crystal  symmetry  functional  N(E) within ~0.2 eV of E$_F$ [states/eV per atom]  Fermi-surface average of v$_F$ [10⁵ m/s]
Mg$_3$Al  Pm-3m  GGA-PBEsol  0.410  10.09